silver aluminum disulfide (AgAlS2) [#33] | r²SCAN+rVV10 | G 20 GPa | elastic modulus (E) 55 GPa
W18O53 [P-1] | HSE06 hybrid DFT | calculated bandgap 0.00 eV
Sb2Si2O7 [#12] | r2SCAN meta-GGA | E_f -2.15 eV atom⁻¹
silver gold scandium oxide AgAuSc2O4 [#59], nitrogen-for-oxygen substitution (N_O) | r²SCAN, against HSE06's band edges | acceptor transition level of the dopant relative to the valence-band maximum 0.74 eV | energy separation between the deepest defect level and the nearest band edge 0.74 eV
Na2Si2Se5 (1 1 0) surface [#63] | r²SCAN+rVV10 | IP 5.44 eV
CsPd4Se2Cl4 [#121] | r2SCAN meta-GGA | incompressibility 31 GPa
Pb4B6O13 [#217] | HSE06 hybrid DFT | calculated bandgap 3.94 eV
intermetallic RuPt8 [#139] | r2SCAN meta-GGA | density 20.09 g cm⁻³ | formation energy with respect to competing phases -1 meV per atom | E_coh per atom 5.76 eV atom⁻¹ | N(EF) 0.92 per eV per atom
Sc3In2Te6 [C2/m] | r²SCAN+rVV10 | E_f -1.06 eV atom⁻¹
lead zinc indium selenide PbZn6In8Se20 [#82] | r2SCAN meta-GGA | E_f -0.70 eV atom⁻¹
Zr25Te48 [P-31m] | r2SCAN meta-GGA | G 18 GPa | elastic modulus (E) 43 GPa
LiAg2Mg4In2AlS10 [#5] | r2SCAN meta-GGA | calculated bandgap 2.24 eV